DFT results

| Compound | Space group | System | Functional | Cell volume per atom [Å3/atom] |
|---|---|---|---|---|
| KCuCl2 | R-3m | biaxial ε∥ = +2%, (0001) plane | PBEsol | 36.0 |